Computed values

PBE predicts that the (11-20) surface of TiNiSi4 in R-3m (5.5 Å film) (remark: doubtful: it includes the strain energy of another functional's geometry) has an E$_{surf}$ of 1.47 J/m^2.

PET-OMAD-S (machine-learned potential) gives a (100)-oriented surface of GeSiW in I4mm, #107 (film 9.9 angstroms in thickness) an E$_{surf}$ of 2.43 J/m^2.

PBE gives a (110)-oriented surface of magnesium monoxide (MgO) in Fm$\bar{3}$m, #225 (film 14.9 angstroms in thickness) (remark: doubtful: it includes the strain energy of another functional's geometry) an E$_{surf}$ of 2.33 J/m^2. Experiment gives MgO (Fm-3m) a mean surface energy of 1 J/m² (298 K).

SevenNet-l3i5 (machine-learned potential) predicts that a (10$\bar{1}$0)-oriented surface of AlCu$_2$InO$_4$ in P$\bar{3}$m1, #164 (film 10.8 angstroms in thickness) has an E$_{surf}$ of 0.39 J/m^2.

RPBE predicts that a (110)-oriented surface of magnesium wolframate (MgWO$_4$) in I4$_1$/amd, #141 (film 9.5 angstroms in thickness) (remark: doubtful: it includes the strain energy of another functional's geometry) has an E$_{surf}$ of 0.32 J/m^2.

LDA predicts that the (101) surface of HfWO4 in P4/mmm (11.5 Å film) (remark: doubtful: it includes the strain energy of another functional's geometry) has an E$_{surf}$ of 1.32 J/m^2.

WC gives a (110)-oriented surface of MoTi in Pm$\bar{3}$m, #221 (film 6.6 angstroms in thickness) (remark: doubtful: it includes the strain energy of another functional's geometry) an E$_{surf}$ of 2.44 J/m^2.

LDA predicts that a (010)-oriented surface of ordered Ga$_{0.6}$Al$_{0.4}$P in Cm, #8 (film 5.7 angstroms in thickness) has an E$_{surf}$ of 1.10 J/m^2.